{"compound": "orthorhombic Ti₅Mo₃N₄", "space_group": "Pmm2, orthorhombic", "system": "Nb(Mo) defect (site 1 of 3), 1 in 6", "method": "r2SCAN", "cell length a [Å]": 4.138, "b lattice parameter [Å]": 4.268, "c-axis lattice parameter [Å]": 8.449, "average nearest-neighbor distance at the 3-coordinate dopant site [Å]": 2.126, "volume change per atom [%]": 1.475}